* ZrIrAs in Imm2, No. 44: SevenNet-l3i5 (machine-learned potential) (remark: without LO-TO splitting) highest-frequency Γ mode without LO–TO splitting 236 cm^-1
* ScBi<sub>3</sub>Se<sub>6</sub> in P2<sub>1</sub>/m, No. 11: PET-OMAD-S (machine-learned potential) (remark: without LO-TO splitting) highest-frequency Γ mode without LO–TO splitting 212 cm^-1